Calculated properties

Within transition-state theory on r2SCAN+rVV10, the reaction Hf(NEtMe)4 → HfC12H32N4(H)* (in which the surface's O-H bond parts, with what it took from the surface in brackets; Hf(NEtMe)4 = tetrakis(ethylmethylamido)hafnium) at a full inhibitor layer of bis(dimethylamino)dimethylsilane (bound by SiMe2(NMe2)2 + H* → SiC4H12N* + C2H7N; 1.7 per nm²) on amorphous HfO2 with 6.7 OH per nm² (1.19 nm² cell, gas at 10 Pa) (remark: not checked against measurements; one patch of a glass that a learned potential made; with estimated vibrations) is found to have a log10[k(250 °C)/s⁻¹] for the adsorbed precursor state reacting of 6.7 and a log10 of the forward rate per site in s⁻¹ at 250 °C, ignoring the reverse reaction of -0.9.

The reaction [C6H5N]* + Hf(NMe2)4 → NMe2* + [C6H5N]Hf(NMe2)3 (Hf(NMe2)4 = tetrakis(dimethylamido)hafnium) at a full inhibitor layer of aniline (bound by aniline → C6H6N* + ½ H2; 4.0 per nm²), less one molecule per cell, on Ru(0001)-(2×2)-O (0.25 ML, hcp sites) (1.76 nm² surface unit cell, gas-phase pressure of 10 Pa) was studied in transition-state theory on optB88-vdW//r2SCAN+rVV10 (remark: not checked against measurements; the top may be a constrained point on the way into the layer; with estimated vibrations), where its log10[k(250 °C)/s⁻¹] for the adsorbed precursor state reacting equals -15.0.

The reaction MoO2(acac)2 → MoO2(acac)* + acac* (opening one of the surface's Si-Si bonds; MoO2(acac)2 = bis(acetylacetonato)dioxomolybdenum) on Si(100)-(2×1):H with one H per dimer atom (2.36 nm² surface unit cell, gas-phase pressure of 10 Pa) was studied in transition-state theory on rev-vdW-DF2//r2SCAN+rVV10 (remark: this method missed its lab check on sticking probabilities; a higher saddle may lie on the way; an unconfirmed saddle; with estimated vibrations), where its log10[k(250 °C)/s⁻¹] for the adsorbed precursor state reacting equals -4.1.

The reaction Ru(tmm)(CO)3 → Ru(tmm)(CO)2* + CO (Ru(tmm)(CO)3 = tricarbonyl(trimethylenemethane)ruthenium) at a full inhibitor layer of 3-hexyne (bound by hexyne + H* → C6H11*; 2.7 per nm²) on amorphous MoO3 with 4.1 OH per nm² (a model of molybdenum's native oxide) (1.46 nm² cell, gas at 10 Pa) was studied in transition-state theory on optB88-vdW//r2SCAN+rVV10 (remark: not checked against measurements; an unconfirmed saddle; one patch of a glass that a learned potential made; with estimated vibrations), where its log10[k(250 °C)/s⁻¹] for the adsorbed precursor state reacting equals -3.8, its base-10 logarithm of the reverse rate coefficient in s⁻¹ at 250 °C equals 9.7 and its log10 of the reactive sticking probability at 250 °C equals -15.6.

Within transition-state theory on optB88-vdW//r2SCAN+rVV10, the reaction [C8H20NSi]* + Ru(EtCp)2 → EtCp* + [C8H20NSi]Ru(EtCp)* (Ru(EtCp)2 = bis(ethylcyclopentadienyl)ruthenium) at a full inhibitor layer of butyl(dimethylamino)dimethylsilane (bound by SiMe2(nBu)(NMe2) → SiC8H20N* + ½ H2; 1.3 per nm²), less one molecule per cell, on clean Cu(111) (1.48 nm² surface unit cell, gas-phase pressure of 10 Pa) (remark: not checked against measurements; from a constrained structure, not a true saddle; with estimated vibrations) is found to have a log10[k(250 °C)/s⁻¹] for the adsorbed precursor state reacting of -28.9.

The reaction O-[C3H9Si]* + HfCl4 → O-HfCl3* + [C3H9Si]Cl at a full inhibitor layer of (dimethylamino)trimethylsilane (bound by SiMe3(NMe2) + H* → SiC3H9* + C2H7N; 2.5 per nm²), less one molecule per cell, on SiO2(101) (α-cristobalite, 4.9 single SiOH/nm²) (1.63 nm² surface unit cell, gas-phase pressure of 10 Pa) was studied in transition-state theory on HSE06-D3(BJ)//r2SCAN+rVV10 (remark: not checked against measurements; with estimated vibrations), where its log10[k(250 °C)/s⁻¹] for the adsorbed precursor state reacting equals -8.8.

Within transition-state theory on optB88-vdW//r2SCAN+rVV10, the reaction SiH3(NSi2H6) → SiH2(NSi2H6)* + H* on clean TiN(100) surface (1.16 nm² surface unit cell, gas-phase pressure of 10 Pa) (remark: r2SCAN+rVV10 missed its lab check on sticking probabilities) is found to have a log10[k(250 °C)/s⁻¹] for the adsorbed precursor state reacting of 3.9, a base-10 logarithm of the reverse rate coefficient in s⁻¹ at 250 °C of 9.7 and a log10 of the reactive sticking probability at 250 °C of -2.0.

The reaction ZrCp(NMe2)3 → Zr(C5H5)(NMe2)2* + NMe2* (ZrCp(NMe2)3 = (cyclopentadienyl)tris(dimethylamido)zirconium) at a full inhibitor layer of (dimethylamino)trimethylsilane (bound by SiMe3(NMe2) → SiC5H14N* + ½ H2; 2.0 per nm²) on clean W(110) (1.48 nm² surface unit cell, gas-phase pressure of 10 Pa) was studied in transition-state theory on rev-vdW-DF2//r2SCAN+rVV10 (remark: not checked against measurements; an unconfirmed saddle; the inhibitors move aside, over an unknown barrier; with estimated vibrations), where its log10[k(250 °C)/s⁻¹] for the adsorbed precursor state reacting equals -18.3.

Within transition-state theory on HSE06-D3(BJ)//r2SCAN+rVV10, the reaction [C6H6N]* + Ru(tmm)(CO)3 → [C6H6N]Ru(tmm)(CO)2* + CO (Ru(tmm)(CO)3 = tricarbonyl(trimethylenemethane)ruthenium) at a full inhibitor layer of aniline (bound by aniline → C6H6N* + H*; 2.7 per nm²), less one molecule per cell, on pristine amorphous Al2O3 (1.11 nm² surface unit cell, gas-phase pressure of 10 Pa) (remark: not checked against measurements; from a constrained structure, not a true saddle; one patch of a glass that a learned potential made; with estimated vibrations) is found to have a log10[k(250 °C)/s⁻¹] for the adsorbed precursor state reacting of -11.8.

The reaction Ru(cymene)(chd·H)* + H2 → RuH(cymene)(chd·H)* + H* (with that H on an atom that held the fragment) on β-Si3N4(0001) with 6.0 OH and 6.0 NH per nm², carrying the product of O-H* + Ru(cymene)(chd) → O-Ru(cymene)(chd·H)* (1.50 nm² surface unit cell, gas-phase pressure of 10 Pa) was studied in transition-state theory on ωB97M-V//r2SCAN+rVV10 (remark: not checked against measurements; a lower path may exist; the slab has a lower form; with estimated vibrations), where its log10[k(250 °C)/s⁻¹] for the adsorbed precursor state reacting equals 0.9.

Within transition-state theory on HSE06-D3(BJ)//r2SCAN+rVV10, the reaction O-H* + Ru(tmm)(CO)3 → O-Ru(CO)3(tmm·H)* (Ru(tmm)(CO)3 = tricarbonyl(trimethylenemethane)ruthenium) at a full inhibitor layer of aniline (bound by aniline + OH* → C6H6N* + H2O; 3.6 per nm²) on wurtzite CoO(0001) with 5.7 bridging OH per nm² (a model of cobalt's native oxide) (1.40 nm² cell, gas at 10 Pa) (remark: not checked against measurements; an upper limit; from a constrained structure, not a true saddle; the true top may be higher; with estimated vibrations) is found to have a log10[k(250 °C)/s⁻¹] for the adsorbed precursor state reacting of -17.6.

Within transition-state theory on optB88-vdW//r2SCAN+rVV10, the reaction MoCl5 → MoCl4* + Cl* at a full inhibitor layer of aniline (bound by aniline → C6H6N* + ½ H2; 3.0 per nm²), less one molecule per cell, on clean Rh(111) (0.99 nm² surface unit cell, gas-phase pressure of 10 Pa) (remark: not checked against measurements; its electronic state is in doubt; other bonds change too; r2SCAN+rVV10's magnetism here may be an artefact; the inhibitors move aside, over an unknown barrier; with estimated vibrations) is found to have a log10[k(400 °C)/s⁻¹] for the adsorbed precursor state reacting of 13.1.

Within transition-state theory on rev-vdW-DF2//r2SCAN+rVV10, the reaction Ru(tmm)(CO)3 → Ru(tmm)(CO)2* + CO (Ru(tmm)(CO)3 = tricarbonyl(trimethylenemethane)ruthenium) at a full inhibitor layer of (dimethylamino)trimethylsilane (bound by SiMe3(NMe2) + H* → SiC3H9* + C2H7N; 2.8 per nm²), less one molecule per cell, on hydroxyl-covered wurtzite ZnO(0001) (bridging OH coverage 5.6 nm⁻²) (1.44 nm² surface unit cell, gas-phase pressure of 10 Pa) (remark: not checked against measurements; from a constrained structure, not a true saddle; the polar slab has an unscreened field; with estimated vibrations) is found to have a log10[k(250 °C)/s⁻¹] for the adsorbed precursor state reacting of -4.6.

The reaction Ge-H* + Ru(EtCp)2 → Ge-Ru(EtCp)* + EtCpH (Ru(EtCp)2 = bis(ethylcyclopentadienyl)ruthenium) on Ge(100)-(2×1):H with one H per dimer atom (1.28 nm² surface unit cell, gas-phase pressure of 10 Pa) was studied in transition-state theory on rev-vdW-DF2//r2SCAN+rVV10 (remark: this method missed its lab check on sticking probabilities; a lower path may exist; with estimated vibrations), where its log10[k(250 °C)/s⁻¹] for the adsorbed precursor state reacting equals -1.0.

The reaction [C6H5N]H* + CoCp(CO)2 → [C6H5N]Co(CO)2* + CpH (CoCp(CO)2 = dicarbonyl(cyclopentadienyl)cobalt) at a full inhibitor layer of aniline (bound by aniline → C6H6N* + ½ H2; 2.0 per nm²), less one molecule per cell, on clean Co(0001) (1.47 nm² surface unit cell, gas-phase pressure of 10 Pa) was studied in transition-state theory on rev-vdW-DF2//r2SCAN+rVV10 (remark: not checked against measurements; other bonds change too; with estimated vibrations), where its log10[k(250 °C)/s⁻¹] for the adsorbed precursor state reacting equals 0.8.

The reaction MoO2Cl2 → MoO2Cl* + Cl* at a full inhibitor layer of butanethiol (bound by BuSH + OH* → C4H9S* + H2O; 5.8 per nm²), less one molecule per cell, on hydroxyl-covered hexagonal La2O3(0001) (OH coverage 10.0 nm⁻²) (1.20 nm² surface unit cell, gas-phase pressure of 10 Pa) was studied in transition-state theory on rev-vdW-DF2//r2SCAN+rVV10 (remark: not checked against measurements; from a constrained structure, not a true saddle; the slab has a lower form; the surface has many forms, and lower ones may exist; the top may be a constrained point on the way into the layer; the top of the way in, as none of the reaction's own was located; with estimated vibrations), where its log10[k(400 °C)/s⁻¹] for the adsorbed precursor state reacting equals 9.7.